PBEsol+D3(BJ) predicts that Ba3SiN3 [R-3] (remark: doubtful: it includes the strain energy of another functional's geometry) has an E_f of -1.11 eV atom⁻¹.

revTPSS gives AuPtK5O2 [P4/mmm, tetragonal] an E_f of -0.63 eV atom⁻¹.